Simulation summary

r2SCAN+rVV10 run on C14H15BrO4S (#2) finished: mean electron effective mass = 11.00 m_e
r2SCAN meta-GGA run on Y2O2(CO3) (#63) finished: mean electron effective mass = 1.20 m_e